Calculated properties

- Ba2ZnRuO6 [Fm-3m]: r2SCAN meta-GGA mean Bader effective charge QB of Ba 1.60 e, mean Bader effective charge QB of Zn 1.42 e, mean Bader effective charge QB of Ru 2.19 e, mean Bader effective charge QB of O -1.14 e